amorphous In-Ga-Zn oxide (In:Ga:Zn = 1:1:4), 10 O atoms (those within 4 Å of the defect) at an O vacancy holding one H (charge -1; as H on metal; the missing O was bonded to 2 Ga and 2 Zn; nearest metals Zn at 1.3 Å, Ga at 1.9 Å, Ga at 2.4 Å, Zn at 2.5 Å and Zn at 2.9 Å)
functional: r2SCAN meta-GGA
remark: not checked against measurements; a learned potential made the glass; metals trap two of the electrons, and in HSE06 such forms are almost never as stable as charge +1; without the cell's charged background, about 0.2 eV higher per unit of positive charge
mean O 1s binding energy shift in the initial-state approximation, relative to the same atoms without the defect: -0.03 eV

amorphous In-Ga oxide (In:Ga = 2:1), 108 O atoms, defect-free, quenched sample 4
functional: r2SCAN meta-GGA
remark: not checked against measurements; a learned potential made the glass
mean initial-state ΔEB(O 1s) for the 21 sites with 2 In + 1 Ga coordination (zero at the mean of all O sites): -0.19 eV
mean initial-state ΔEB(O 1s) for the 15 sites with 2 In + 2 Ga coordination (zero at the mean of all O sites): 0.21 eV
initial-state contribution to the oxygen 1s binding-energy shift, averaged over the 13 atoms bonded to 3 In and referenced to the average of all oxygen atoms: -0.39 eV
mean initial-state ΔEB(O 1s) for the 35 sites with 3 In + 1 Ga coordination (zero at the mean of all O sites): 0.16 eV
initial-state contribution to the oxygen 1s binding-energy shift, averaged over the 12 atoms bonded to 4 In and referenced to the average of all oxygen atoms: 0.10 eV
mean initial-state ΔEB(O 1s) for the 9 sites with 1 In + 2 Ga coordination (zero at the mean of all O sites): -0.16 eV